PBEsol predicts that CsH2I (Pmmn) (remark: doubtful) has a hole effective mass (harmonic mean over directions) of 1.512 m₀. PET-OMat-S (machine-learned potential) predicts that Cs2 S2 Te1 (#36) has a bulk modulus of 12 GPa. HSE06 predicts that L12 TiPd₃ (#221) has an average DOS within approximately ±0.2 eV of the Fermi level of 0.304 states/eV per atom and a Fermi velocity averaged over the Fermi surface of 3.101 10⁵ m/s. r2SCAN gives Rb1 Sb1 Zn1 (#194) a heat of formation of -0.51 eV/atom. PET-OMat-S (machine-learned potential) predicts that Ge7Si (P-43m) has a cell volume per atom of 23.4 Å³ per atom. PBEsol gives K2 Pb1 S1 Te1 (#11) a cell volume per atom of 38.0 Å³ per atom. LDA gives Zr3N (P6322) a heat of formation of -1.15 eV/atom. r2SCAN gives Cd1 S1 Se4 Zn4 (#44) (remark: without LO-TO splitting) a highest Γ-point phonon frequency of 295 cm^-1. SevenNet-l3i5 (machine-learned potential) gives Cu1 In1 S3 Sn1 (#11) a cell volume per atom of 21.2 Å³ per atom. r2SCAN gives Ba2 Sb2 Sr1 (#164) a hole effective mass (harmonic mean over directions) of 0.331 m₀. r2SCAN predicts that Al1 As1 Ga2 In1 Sb3 (#6) has a heat of formation of -0.26 eV/atom. SevenNet-0+D3(BJ) (machine-learned potential) predicts that Ni1 O6 Sr1 Te1 (#149) has a bulk modulus of 89 GPa.